Formula; Space group; System; Method; Remark; Result
h-BN; #194; B_N-V_N complex, expt. lattice, Q = +1; r²SCAN; such values missed their lab check; "initial-state N 1s binding-energy shift from the perfect crystal (one atom 3.6 Å from the defect's centre) 1.29 eV; initial-state N 1s binding-energy shift from the perfect crystal (one atom 3.8 Å from the defect's centre) 0.62 eV"
the product complex of the gas-phase ligand exchange Ru(Me-amd)2(CO)2 + AlCl3 → Ru(Me-amd)Cl(CO)2 + Al(Me-amd)Cl2; -; "singlet; Me-amd: N,N'-dimethylacetamidinate"; ωB97X-D3(BJ); -; "Al-N distance (bond that the reaction forms) 1.94 Å; Al-N Mayer bond order (bond that the reaction forms) 1.17"
α-cristobalite SiO2(101) surface with 4.9 single silanol groups per nm²; -; "O atom (in C5H5MgO3; bonded to C and O; accepting an H bond from O; one of 2 alike) of the adsorbed product of the step O-Mg(C5H5)* + O3 → O-Mg(C5H5O3)* (earlier: MgCp2 binds at O-H and loses Cp as CpH), surface concentration Γ = 0.61 nm⁻²"; r2SCAN ΔSCF on r2SCAN+rVV10 geometries; "not checked against measurements; the product may have lower forms; less sure, as electrons probably drifted into a level that the hole pulls down"; "core-level O 1s binding-energy shift (relative to O bonded to O in gaseous O3) -3.55 eV; final-state (screening) part of the O 1s shift (relative to O bonded to O in gaseous O3) -2.10 eV"
polar orthorhombic HfO2; #29; point defect La_Hf, charge +2, spin 3/2, about C1 symmetry, nucleus: O with 2 Hf at 2.09 to 2.10 Å, 1 O at 2.26 Å and 1 La at 2.44 Å, 4.39 Å from the atom with the most spin; HSE06; "a lower, rearranged state exists; the ground state is unsure; the defect's images may have set the spin's place; the electron may be partly the host's own"; "isotropic ¹⁷O hyperfine coupling a -19.5 MHz; axial ¹⁷O hyperfine coupling b (A∥ = a + 2b) -24.3 MHz; quadrupole coupling eQVzz/h of ¹⁷O -7.47 MHz; field-gradient asymmetry η 0.22; net spin on the atom (in its Voronoi cell) 0.459 electrons; net s spin on the atom (in its PAW sphere) 0.010 electrons"
OH⁻-mediated aqueous cleavage, with N(CH3)4⁺, of the Si-Si bond of SiHF-Si on a cage edge, in a ten-atom silicon cluster model capped with H mimicking a (100) face; -; associative mechanism, 3 additional explicit waters, preformed etchant complex at 1 mol/L; ωB97M-V/C-PCM//B3LYP-D4; "this method missed its lab check; rough, as its top isn't a saddle"; "Gibbs energy barrier at 25 °C (largest rise from the reactants or any minimum reached first) 35.0 kJ/mol; log10 of the Eyring rate per bond in s⁻¹ (25 °C, 1 mol/L of preassociated etchant) 6.7"
AlN(10-10) with one F on each top Al and one H on each top N, after 3.2 N per nm² are each replaced by 3 F; -; removal of one surface atom as AlF3(g), 0.93 nm² slab cell; HSE06//r2SCAN+rVV10; "not checked against measurements; a rebuilt layer, which a real surface needn't reach; an upper bound"; removal energy (at the easiest site found, with any ligands taken from the surface) 1.86 eV
indium zinc oxide (amorphous, 2 In per 1 Zn); -; "Zn atom (neighbours O at 1.84, 1.88 and 1.92 Å; nearest metal Zn at 2.71 Å; 2.68 Å from the defect) at an O vacancy (charge +2; the missing O was bonded to 1 In and 3 Zn; nearest metals Zn at 1.8 Å, Zn at 2.0 Å, In at 2.7 Å, Zn at 2.7 Å and In at 3.3 Å)"; LAK ΔSCF on r2SCAN geometries; "not checked against measurements; a learned potential made the glass; without the cell's charged background, about 0.2 eV higher per unit of positive charge"; core-level Zn 2p binding-energy shift (relative to its element's mean in the defect-free film) 0.42 eV
(0001) face of ruthenium with 25% of its hcp hollows filled by oxygen in a 2×2 superstructure; -; "surface Ru atom (bonded to 9 Ru, and to O of the adsorbate; 1.2 Å below the adsorbate-free surface's top heavy atom) beside the adsorbed product of the step MeOH → OMe* + H* (MeOH dissociates at a bond to H), surface concentration Γ = 0.99 nm⁻²"; RPBE ΔSCF on r2SCAN+rVV10 geometries; the product may have lower forms; "core-level Ru 3d5/2 binding energy (from the Fermi level, calibrated to one measured line) 279.70 eV; core-level Ru 3d5/2 binding-energy shift (relative to the substrate's own line) -0.29 eV"
diamond-cubic Ge; -; point defect Fe_Ge, at the measured lattice, charge -2, spin 2, about D2d symmetry, nucleus: Fe with 4 Ge at 2.40 Å, part of the defect and with the most spin; PBEsol on HSE06 geometries; another electronic state than HSE06's; net spin on the atom (in its Voronoi cell) 3.043 electrons
near-interface oxygen vacancy at SiO2/4H-SiC(11-20); -; 1.2 Å into the amorphous SiO2 from interface 1, total charge 0, reaction: Si-Si + H2 → Si-H + H-Si; r²SCAN; "one path at one site in one model; only H's modes are counted; not checked against measurements"; "zero-point correction to the forward barrier (with hydrogen) 0.036 eV; zero-point correction to the forward barrier (with deuterium) 0.026 eV; zero-point correction to the reverse barrier (with hydrogen) -0.115 eV; zero-point correction to the reverse barrier (with deuterium) -0.081 eV; zero-point correction to the reaction energy (with hydrogen) 0.151 eV; zero-point correction to the reaction energy (with deuterium) 0.107 eV"
one additional N atom incorporated in an amorphous Al60Ti40 matrix; -; in one cell, at the highest saddle of the easiest endless path, with nearby atoms Al 1.86, Al 1.92, Ti 1.97, Ti 2.00, Ti 2.49 Å away; r²SCAN; a learned potential made the glass; "imaginary vibrational frequency of N in the fixed host (lowest of three modes) 165 cm⁻¹; vibrational frequency of N in the fixed host (middle of three modes) 559 cm⁻¹; vibrational frequency of N in the fixed host (highest of three modes) 633 cm⁻¹"
amorphous InGaZnO_x (In/Ga/Zn molar ratio 10/1/1); -; "O atom (bonded to 2 In and 2 Zn; 3.53 Å from the defect) at an O vacancy with one H 2.1 Å away (charge -1; as H on metal; the missing O was bonded to 3 In and 1 Zn; the metals nearest to the vacant site are In at 1.6 Å, In at 1.8 Å, Zn at 2.4 Å, In at 2.8 Å and In at 3.5 Å)"; LAK on r2SCAN geometries; "such values missed their lab check; a learned potential made the glass; it may ionize in a larger cell; metals trap two of the electrons, and in HSE06 such forms are almost never as stable as charge +1"; quadrupole coupling C_Q of ¹⁷O 1.10 MHz
hexagonal La2O3; #164; F_O-Hf_La complex, charge -1, spin 1/2, on the O site with 6 La at a mean 2.73 Å, about C1 symmetry, nucleus: F with 5 La at 2.59 to 2.95 Å and 2 O at 2.92 to 2.97 Å, part of the defect, 2.76 Å from the atom with the most spin; DD-PBE0 on HSE06 geometries; the cell is far too small for this state; "isotropic ¹⁹F hyperfine coupling a 6.59 MHz; axial ¹⁹F hyperfine coupling b (A∥ = a + 2b) 0.66 MHz; net spin on the atom (in its Voronoi cell) 0.002 electrons"
AlCl3 on NiAl(110) (Al/Ni termination) precovered by N,N′-diisopropylacetamidinate at 1.2 per nm²; -; 1.64 nm² cell, iPr-amd: N,N'-diisopropylacetamidinate; rev-vdW-DF2; -; "net Bader charge on the adsorbate -0.35 e; work function change on adsorption 0.50 eV; highest harmonic wavenumber of the adsorbate 452 cm-1"
single manganese adatom at an A-type step, with its square microfacet, on Ir(111); -; -; transition-state theory on PBEsol with r2SCAN+rVV10's prefactor; the same calculation in r2SCAN+rVV10 missed its lab check on barriers; "rate per path of descending the step by a hop (25 °C) 3.1e+06 s⁻¹; rate per path of descending the step by a hop (100 °C) 4.8e+07 s⁻¹; rate per path of descending the step by a hop (250 °C) 1.1e+09 s⁻¹; rate per path of descending the step by a hop (400 °C) 6e+09 s⁻¹"
HfZrO4; Pc; Si on Hf's site next to a vacancy of O, on the O site with 2 Hf + 1 Zr neighbours at a mean 2.11 Å, net spin 1 μB at charge -1 and 0 μB at charge -2; HISS; "it has rearranged away from the named sites; such barriers missed their lab check, and real ones can be far lower"; "classical capture barrier from the configuration-coordinate curves (electron capture at charge -1) 0.01 eV; Marcus capture barrier (electron capture at charge -1) 0.01 eV"